Computed values

NaIn₂BiI₆ in #146 / r2SCAN+SOC (remark: doubtful: it includes the strain energy of another functional's geometry) / formation energy per atom -0.79 eV atom⁻¹
In5Se in Cm / SOGGA (remark: doubtful: it includes the strain energy of another functional's geometry) / formation energy per atom -0.07 eV atom⁻¹
BaIn₄Ge₂ in #136 / hybrid DFT (HSE06) (remark: doubtful: it includes the strain energy of another functional's geometry) / formation energy per atom -0.19 eV atom⁻¹
NaZr₂AsTe₂ in #166 / DFT (r2SCAN) / formation energy per atom -1.24 eV atom⁻¹
ScMo₂Al₂In₂ in #44 / DFT (PBEsol) / formation energy per atom -0.13 eV atom⁻¹
Ti₄MoC₅ in #166 / r2SCAN+SOC / formation energy per atom -0.86 eV atom⁻¹
HfZrTiPtS₈ in #10 / rev-vdW-DF2 / formation energy per atom -1.29 eV atom⁻¹
ordered Rh₅Si₀.₅Ge₂.₅ in #6 / DFT (r2SCAN) / formation energy per atom -0.52 eV atom⁻¹
Ba₇Sr₄Ca in #164 / DFT (LDA) (remark: doubtful: it includes the strain energy of another functional's geometry) / formation energy per atom 0.10 eV atom⁻¹
ScGa₂InO₆ in #15 / DFT (PBEsol) / formation energy per atom -2.29 eV atom⁻¹
ordered Ba₀.₅Sr₀.₅CuO₄ in #1 / DFT (PBEsol) (remark: doubtful: it relaxed to a cell whose proportions differ from the given one's by over 8%) / formation energy per atom -1.24 eV atom⁻¹
CaHfNi₂ in #123 / DFT (r2SCAN) / formation energy per atom -0.28 eV atom⁻¹
Ti₂MoGe₆ in #21 / DFT (r2SCAN) / formation energy per atom -0.30 eV atom⁻¹
CdBeHg₂Te₄ in #121 / PET-MAD-S 1.6 (machine-learned potential) / formation energy per atom -0.36 eV atom⁻¹
Ti₂CoCu₃Al₂ in #6 / hybrid DFT (HSE06) / formation energy per atom -0.10 eV atom⁻¹
La₂Rh₂Ga in #64 / PET-OMat-S (machine-learned potential) / formation energy per atom -0.80 eV atom⁻¹